Computed values

TASK on r2SCAN geometries gives Si3Ge (P-4m2) with P on 1.04% of the Si sites (3.8×10²⁰ cm⁻³) (ordered alloy, periodic array of neutral dopants, site beside 4 Si, at the undoped r2SCAN lattice, site symmetry -42m, no spin-orbit coupling) (remark: not checked against measurements; another form is close in energy, and other methods may prefer it) an undoped-host energy of the Γ–Z conduction valley 0.33 of the way from Γ toward Z, measured from the CBM of 0.254 eV and a change on doping in the energy of the conduction valley at 0.33 of the way from Γ to Z relative to the band edge of -0.011 eV.
TASK on r2SCAN geometries predicts that P-4m2 Si3Ge with 3.8×10²⁰ N atoms/cm³ occupying 3.12% of the Ge positions (ordered alloy, periodic neutral dopants, undoped r2SCAN lattice, site symmetry m, no SOC) (remark: not checked against measurements; another form is close in energy, and other methods may prefer it) has an undoped-host energy of the Γ–Z conduction valley 0.33 of the way from Γ toward Z, measured from the CBM of 0.254 eV.